DFT results

Task: estimate the PBEsol result for Ir_Nb[0] in NbIrNi4 (space group F-43m) (supercell of 24 atoms).
Answer: mean outward shift of the defect site's first shell of neighbours -0.011 Å and largest shift of a host atom 0.021 Å

Task: estimate the r2SCAN result for v_B[0] (next to 1 As and 3 P) in B4P3As (space group Amm2) (supercell of 32 atoms).
Answer: mean outward shift of the defect site's first shell of neighbours 0.048 Å and largest shift of a host atom 0.137 Å

Q: What does r2SCAN give for Ga_Al[0] in InGa3Al2P6 (space group C222) (supercell of 24 atoms)?
A: The mean outward shift of the defect site's first shell of neighbours is 0.000 Å and the largest shift of a host atom is 0.005 Å.

Q: What does r2SCAN give for v_Ta[0] in Cs2TaBr6 (space group Fm-3m) (supercell of 36 atoms)?
A: The mean outward shift of the defect site's first shell of neighbours is 0.458 Å and the largest shift of a host atom is 0.458 Å.

Task: estimate the r2SCAN result for Ga_As[0] (site 1 of 6) in In6GaPAs6 (space group R3m) (supercell of 42 atoms).
Answer: mean outward shift of the defect site's first shell of neighbours -0.006 Å and largest shift of a host atom 0.068 Å

Q: What does r2SCAN give for v_N[0] in Sr3ZnN (space group Pm-3m) (supercell of 35 atoms)?
A: The mean outward shift of the defect site's first shell of neighbours is 0.198 Å and the largest shift of a host atom is 0.200 Å.

Q: What does r2SCAN give for a neutral W vacancy in WMo2CrN4 (space group P-6m2) (32-atom cell)?
A: The mean outward shift of the defect site's first shell of neighbours is 0.043 Å and the largest shift of a host atom is 0.192 Å.

Task: estimate the r2SCAN+rVV10 result for a neutral S vacancy (site 3 of 3) in WMoS3Te (space group R3m) (24-atom cell).
Answer: mean outward shift of the defect site's first shell of neighbours -0.044 Å and largest shift of a host atom 0.044 Å